Calculated properties

Q: What does r²SCAN+rVV10 give for a Hf atom (in a molecule with no bond to the surface; bonded to O and 11 C) of intact adsorbed Hf(MeCp)2Me(OMe) on silanol-terminated SiO2 (α-cristobalite, (101) face) with 4.9 single ≡Si–OH sites per nm² (coverage 0.61 × 10¹⁴ cm⁻²)?
A: The bond length Hf-O is 2.01 Å, the shortest bond length Hf-C is 2.25 Å, the longest bond length Hf-C is 2.59 Å and the height above the adsorbate-free surface's top heavy atom is 2.9 Å.